1. bare (111)-oriented rhodium surface, surface Rh atom (bonded to H and 9 Rh, and to C of the adsorbate; 0.1 Å above the adsorbate-free surface's top heavy atom) beside reacted CH2 (split into CH (on Rh) and H (on Rh)), coverage 1.01 per nm²: PBEsol ΔSCF on r2SCAN+rVV10 geometries (remark: other products may be lower) Fermi-referenced Rh 3d5/2 XPS binding energy calibrated to a single measured peak 307.09 eV, Rh 3d5/2 chemical shift referenced to the substrate's own Rh 3d5/2 line -0.13 eV